formula, system, method, remark, thermodynamic transition level ε(+1/0) relative to the valence band maximum of amorphous Al₂O₃ [eV], thermodynamic transition level ε(0/-1) relative to the valence band maximum of amorphous Al₂O₃ [eV]
interstitial H near the interface of amorphous Al2O3 on amorphous SiO2, "3.6 Å into the amorphous SiO2 from interface 2, bonded to 1 O at charge +1, bonded to 1 Si at charge -1", TASK, one site in one model; a metastable level in HSE06; a lower state of another sort isn't counted; the same calculation in HSE06 missed its lab check, 3.94, 2.66